DFT results

Calculations on BaPdS2 (space group Cmcm) with r²SCAN yield a cell length a of 6.825 Å, a b of 10.71 Å and a c-axis length of 5.654 Å.
With GGA-PBEsol, we obtain for Sr2RhPd3In4 (space group C222, no. 21) a D(E) averaged from about 0.4 eV below to about 0.4 eV above EF of 0.523 states/eV per atom.
With GGA-PBEsol, we obtain for a neutral In-on-As antisite (site 1 of 3) in In5AlAs3Sb3 (space group Pm, no. 6) (24-atom host supercell) a computed energy separation between the highest filled and lowest empty states of 0.000 eV.
Calculations on Tl3AsSe2S (space group Cm) with LDA yield a highest Γ-point phonon frequency of the simulation cell of 332.8 1/cm.
Calculations on Hf3ZrNi4Ga2Bi2 (space group C2, no. 5) with HSE yield a volume of 18.2 Å^3/atom.
Calculations on a neutral Ge vacancy in Zn2GeO4 (space group R-3, no. 148) (42-atom host supercell) with r²SCAN yield a net spin magnetic moment per cell of 2 μ_B and a largest on-site spin moment of 0.722 μ_B.
Calculations on a neutral La vacancy in LaCu4AsP2 (space group P4/nmm) (32-atom cell) with r²SCAN+SOC yield a D(E) averaged from about 0.4 eV below to about 0.4 eV above EF of 0.277 states/eV per atom.
Calculations on the (1 0 0) CrB-type NbB surface (space group Cmcm, no. 63) (thickness t = 9.8 Å) with r²SCAN+D3(BJ)-ATM yield a D(E) averaged from about 0.2 eV below to about 0.2 eV above EF of 0.446 states/eV per atom.
With MACE-MPA-0 (machine-learned potential), we obtain for V9Te7Se (space group P1) an enthalpy of formation of -0.35 eV atom⁻¹.
Calculations on an As-on-Ag substitution in L1₂-ordered Pt3Ag (1-in-8 replacement) with optB88-vdW (remark: doubtful: it includes the strain energy of another functional's geometry) yield a substitutional energy of -0.06 eV.
With r²SCAN+D3(BJ)-ATM+SOC, we obtain for the (10-10) La6GaSb2 surface (space group P-62m, no. 189) (thickness t = 7.4 Å) a D(E) averaged from about 0.2 eV below to about 0.2 eV above EF of 1.662 states/eV per atom.
Calculations on the (11-20) YSeF surface (space group P63/mmc, no. 194) (thickness t = 3.9 Å) with rev-vdW-DF2 (remark: doubtful: it includes the strain energy of another functional's geometry) yield a γ_surf of 0.53 J m⁻².
Calculations on a Pt-on-Rh substitution (site 2 of 3) in Sr2Rh4InAs3 (space group C222, no. 21) (1-in-12 replacement) with GGA-PBEsol yield a substitutional energy of 0.32 eV.
Calculations on Ga substituting for Pt (next to 6 Se) in Pt4S4Se3Te (space group P3m1) (1 in 12) with r²SCAN+rVV10 yield a D(E) averaged from about 0.4 eV below to about 0.4 eV above EF of 0.166 states/eV per atom.
Calculations on AlGeP (space group P3m1, no. 156) with HSE yield a computed E_gap of 1.33 eV.
Calculations on a neutral N vacancy (site 8 of 8) in InGa4Al3N8 (space group P3m1, no. 156) (vs. pure elements, 48 atoms/cell) with r²SCAN yield a formation enthalpy of 5.47 eV.